We ran r2SCAN on CuZrSe2 (P-3m1, No. 164) and found that its volume per atom is 19.2 Å^3/atom.

We ran HSE06 on TlSnGaF6 (P3, No. 143) and found that its theoretical band gap is 5.42 eV.

When GaB4As3PSb (P1, No. 1) (uniaxially strained by -1.6% along [100]) is calculated with r2SCAN (remark: without LO-TO splitting), the ω_max(Γ) is 699 cm⁻¹.

When ZrTiTe4 (P2/m, No. 10) is calculated with HSE06+D3(BJ), the min. optical phonon freq. at Γ (imag. as negative) is 61.96 cm⁻¹.

We ran HSE06 on InGa3P3Sb (P3m1) (at 3 GPa) and found that its theoretical smallest direct gap is 0.384 eV.

When InAl4P4As (R3m, No. 160) is calculated with r2SCAN, the cell parameter a is 3.960 Å, the c-axis length is 48.57 Å, the calculated density is 3.184 g/cc and the average distance from each atom to its closest neighbor is 2.395 Å.

We ran r2SCAN+D4 on 3R-CuAlO2 (uniaxially strained by -0.8% along [11-20]) and found that its theoretical smallest direct gap is 2.832 eV.

We ran HSE06 on Rb2BiIO6 (Fm-3m) (on the lattice of K2BiIO6) (remark: doubtful: two programs disagree under PBEsol) and found that its theoretical smallest direct gap is 3.326 eV.